Formula	Symmetry	System	Method	Remark	Formation energy E_f [eV]
TaSnS4	P2/m, #10	neutral vacancy on the S sublattice (V_{S}) (next to 2 Sn and 1 Ta), 24-atom supercell, referenced to the pure elements	optB88-vdW	doubtful: it includes the strain energy of another functional's geometry	1.06
alpha-Na2MgPb	-	neutral interstitial Pb (Pb_{i}), 32-atom supercell, referenced to the pure elements	LAK	doubtful: it includes the strain energy of another functional's geometry	0.71